Simulation summary

Ga4TeSe3 (P3m1), neutral Se vacancy (site 2 of 3), 32-atom cell, from the pure elements / DFT-PBEsol (remark: doubtful: it includes the strain energy of another functional's geometry) / defect formation energy 3.0 eV
SiSSe (P3m1), 2D sheet, 1L / optB86b-vdW (remark: doubtful) / electron affinity (EA) 5.1 eV
AlF<sub>3</sub> (Pm-3m), neutral fluorine vacancy defect (VF), 32-atom supercell / PBEsol+D3(BJ) / total magnetic moment per cell 1 μB / largest single-site spin moment (m<sub>max</sub>) 0.037 μB
Ni2Al5 (R-3m), (11-20) surface, 7.0 Å film / EAM (force field) / E<sub>surf</sub> 1.4 J/m^2
AgInFe<sub>4</sub>O<sub>8</sub> (I-4m2), neutral native oxygen interstitial (O<sub>i</sub>), 28-atom supercell, elemental reference states / DFT-PBEsol (remark: doubtful) / defect formation energy -0.5 eV
Mg<sub>3</sub>Cu<sub>5</sub> (C222), neutral copper vacancy defect (VCu) (site 2 of 4), 32-atom supercell / DFT-PBEsol / D(E) averaged from about 0.4 eV below to about 0.4 eV above E<sub>F</sub> 0.306 states/eV per atom
tetradymite-type Bi<sub>2</sub>Se<sub>2</sub>Te, 2D sheet, 1L / PBE+D3(BJ) / electron affinity (EA) 4.7 eV
MoRuN<sub>2</sub> (P6<sub>3</sub>/mmc), neutral ruthenium vacancy defect (VRu), 32-atom supercell, elemental reference states / DFT-r2SCAN / defect formation energy -2.8 eV
Hf<sub>6</sub>In<sub>5</sub> (P6<sub>3</sub>/mmc) / DFT-PBE / heat of formation -0.1 eV per atom
BaSeS (Cc), (010) surface, 9.9 Å film / HSE06@PBE / electron affinity (EA) 2.7 eV
Mo<sub>5</sub>Ge<sub>3</sub> (I4/mcm) / LDA (VWN) / D(E) averaged from about 0.4 eV below to about 0.4 eV above E<sub>F</sub> 0.686 states/eV per atom
TiO<sub>2</sub>, (110)-oriented slab, ca. 10 Å thick, outermost oxygen exchanged for sulfur / DFT-PBE / E<sub>vac</sub> − E<sub>F</sub> 5.7 eV
Sr2VO4, (001) film, about 13 Å thick, with Ca for the outermost Sr / DFT (LDA) / E<sub>vac</sub> − E<sub>F</sub> 2.5 eV
(11-20) delafossite PdCoO<sub>2</sub> surface (R-3m), 7.0 Å slab / DFT-PBEsol / D(E) averaged from about 0.2 eV below to about 0.2 eV above E<sub>F</sub> 0.547 states/eV per atom
D03 Mn<sub>3</sub>Ga, manganese-site titanium (TiMn) (next to 8 Mn), 1-in-24 replacement / DFT-PBE (remark: not the ground state; doubtful) / lattice parameter along the a axis 5.777 Å / average bond length at the dopant site (8 nearest neighbors) 2.548 Å / ΔV<sub>atom</sub>/V<sub>atom</sub> 1.346 %
(0 1 0) AlGa<sub>2</sub>As<sub>3</sub> surface (Cmc2<sub>1</sub>), 10.4 Å slab / DFT-r2SCAN / ionisation energy 5.3 eV